Computed values

Task: estimate the r²SCAN+rVV10 result for an isolated Mo adatom on Mo(110) with 0.25 ML of Zr substituted into the surface layer (remark: the added element's arrangement is assumed).
Answer: distance to the nearest Mo atom (at the easiest hop's saddle) 2.20 Å, height above the clean surface's outermost atom (at the easiest hop's saddle) 1.64 Å, Bader charge (at the easiest hop's saddle) -0.24 e and magnitude of its Hirshfeld spin moment (at the easiest hop's saddle) 0.67 μB